DFT results

vdW-DF-cx predicts that wurtzite BeTe (space group P63mc) (+1.5% biaxial strain in the (0001) plane, other dimensions held) has an energy relative to the unstrained cell of 8.761 meV/atom and a mean in-plane stress, positive in tension of 3.216 GPa.
rigid-ion Morse (force field) gives ordered Sn0.75Ge0.25O2 (space group P2) (+1% uniaxial strain parallel to [010]) an energy relative to the unstrained cell of 0.916 meV/atom and a uniaxial stress, positive in tension of 2.616 GPa.
PBEsol gives galena (lead sulfide) (space group Fm-3m) (+2.4% uniaxial strain parallel to [001]) an energy relative to the unstrained cell of 6.067 meV/atom and a uniaxial stress, positive in tension of 2.998 GPa.
PBE predicts that In5Ga3O12 (space group P1) (+2% biaxial strain in the (001) plane) has an energy relative to the unstrained cell of 6.064 meV/atom and a mean in-plane stress, positive in tension of 4.324 GPa.